First-principles data

compound, space group, theory, bulk modulus [GPa]
Sc2CuAl3, P3m1, DFT (r2SCAN), 84
ordered GaTe0.5Se0.5, P3m1, rev-vdW-DF2, 27